DFT results

crystal; system; functional; remark; log10 of the reaction probability per collision from the gas (300 °C, if the layer doesn't block it)
Ir(CH2CHCH2)3* → Ir(CH2CHCH2)2(CH2CCH2)* + H* on Ir(111) already carrying 3.1 × 10¹⁴ CH2CHCH2/cm²; 1.61 nm² surface supercell; harmonic transition-state theory on optB88-vdW//rev-vdW-DF2; "the same calculation in rev-vdW-DF2 missed its lab check on clean surfaces' barriers; any barrier to entering the layer is left out; may be too fast, as any rise to the separated fragments isn't counted"; -2.6